According to r2SCAN+U, Ti13Ba2O22 (#4) has a formation energy per atom of -3.22 eV atom⁻¹. According to r2SCAN, Zn2Co7La3 (#166) (remark: metallic, and in good metals electrons carry most of the heat) has a B/G ratio of 3.87, a compressional wave velocity of 3.87 km/s, a transverse speed of sound of 1.70 km/s, a mean sound speed of 1.92 km/s, a characteristic Debye temperature Θ of 224 K and a minimum lattice thermal conductivity of 0.62 W/(m K).